DFT results

1. tetragonal PtSe [P42/m, tetragonal], (110)-oriented surface, t_film = 11.9 Å: PBEsol computed E_gap 0.00 eV
2. rhombohedral graphite (carbon), sulfur substitutional, 1/50 substitution: LDA (remark: doubtful: it includes the strain energy of another functional's geometry) substitution energy E_sub 3.60 eV
3. monoclinic Ba2SiSe2S3 [Cm, monoclinic]: PBEsol computed E_gap 0.77 eV
4. Sc3GaAl4N8 [Cm], neutral N vacancy (site 2 of 8), 32-atom cell: HSE06 computed gap between the highest occupied and lowest unoccupied levels 0.000 eV
5. monoclinic Cu2InSeS2 [Cc, monoclinic]: r2SCAN closest atom–atom distance 2.261 Å
6. WSnS4, 2D slab: PBEsol work function 5.82 eV
7. RuNi3Si8 [Fmmm], neutral Si vacancy (site 1 of 2), 24-atom cell, from the pure elements: PET-OMat-S (machine-learned potential) defect formation enthalpy ΔH_f 1.62 eV
8. tetragonal Pd4Cu5 [I4/mmm, tetragonal]: EAM (force field) Hill shear modulus 36.41 GPa, Young's modulus (Voigt–Reuss–Hill average) 100.8 GPa, elastic stiffness constant C11 211.9 GPa, elastic stiffness constant C12 91.20 GPa, elastic stiffness constant C13 134.5 GPa, elastic stiffness constant C33 163.4 GPa
9. tetragonal MnFe4Ni5 [P4/m, tetragonal], (110)-oriented surface, t_film = 15.6 Å: MEAM (force field) specific surface energy 2.20 J m-2
10. trigonal TlCrVI6 [P312, trigonal], (11-20)-oriented surface, t_film = 7.1 Å: PBEsol maximum spin magnetic moment on a single atom 3.440 μB
11. monoclinic diantimony pentaselenide [C2/m, monoclinic]: HSE06+D3(BJ) computed E_gap 1.37 eV
12. trigonal trigermanium tetranitride [P31c, trigonal], lithium replacing germanium (site 1 of 2), 1/12 substitution: r2SCAN+rVV10 (remark: doubtful: it includes the strain energy of another functional's geometry) substitution energy E_sub 5.08 eV